{"formula": "In-Ga-O in the amorphous phase (In:Ga at. ratio 3:1)", "case": "O atom (bonded to 4 In; 3.56 Å from the defect) at an O vacancy (charge +2; the missing O was bonded to 3 In and 1 Ga; nearest metals In at 2.1 Å, In at 2.2 Å, In at 2.6 Å, Ga at 2.6 Å and In at 3.6 Å)", "xc": "r2SCAN meta-GGA", "remark": "not checked against measurements; a learned potential made the glass; without the cell's charged background, about 0.2 eV higher per unit of positive charge; with the core hole its sign may differ", "initial-state O 1s binding-energy shift (relative to its element's mean in the defect-free film) [eV]": -0.03, "initial-state O 1s binding-energy shift (relative to the same atom without the defect) [eV]": 0.16}
{"formula": "amorphous Ga-Zn oxide (Ga:Zn = 2:1)", "case": "O atom (bonded to 2 Ga and 1 Zn; 2.55 Å from the defect) at an O vacancy with one H 2.3 Å away (charge -1; as H on metal; the missing O was bonded to 2 Ga and 1 Zn; the metals nearest to the vacant site are Zn at 1.2 Å, Ga at 1.7 Å, Ga at 2.5 Å, Ga at 3.0 Å and Ga at 3.1 Å)", "xc": "r2SCAN meta-GGA", "remark": "not checked against measurements; a learned potential made the glass; metals trap two of the electrons; without the cell's charged background, about 0.2 eV higher per unit of positive charge; with the core hole its sign may differ", "initial-state O 1s binding-energy shift (relative to its element's mean in the defect-free film) [eV]": 0.23, "initial-state O 1s binding-energy shift (relative to the same atom without the defect) [eV]": -0.05}
{"formula": "amorphous mixed oxide of indium, gallium and zinc in the atomic proportions 2:1:1", "case": "O atom (bonded to 1 In, 1 Ga and 2 Zn; 3.90 Å from the defect) at interstitial H (charge -1; as a hydroxyl; nearest metals Zn at 2.6 Å, Ga at 2.7 Å, In at 2.7 Å, In at 2.7 Å and Zn at 3.1 Å)", "xc": "r2SCAN meta-GGA", "remark": "not checked against measurements; a learned potential made the glass; it may ionize in a larger cell; metals trap two of the electrons, and in HSE06 such forms are almost never as stable as charge +1; without the cell's charged background, about 0.2 eV higher per unit of positive charge; with the core hole its sign may differ", "initial-state O 1s binding-energy shift (relative to its element's mean in the defect-free film) [eV]": -0.24, "initial-state O 1s binding-energy shift (relative to the same atom without the defect) [eV]": 0.04}
{"formula": "amorphous In-Ga oxide (In:Ga = 1:5)", "case": "O atom (bonded to 2 In and 2 Ga; 3.89 Å from the defect) at interstitial H (charge +1; as a hydroxyl; nearest metals Ga at 2.3 Å, Ga at 2.5 Å, In at 2.8 Å, Ga at 2.8 Å and In at 3.3 Å)", "xc": "r2SCAN meta-GGA", "remark": "not checked against measurements; a learned potential made the glass; includes a lasting rearrangement of the glass; without the cell's charged background, about 0.2 eV higher per unit of positive charge; with the core hole its sign may differ", "initial-state O 1s binding-energy shift (relative to its element's mean in the defect-free film) [eV]": 0.39, "initial-state O 1s binding-energy shift (relative to the same atom without the defect) [eV]": 0.41}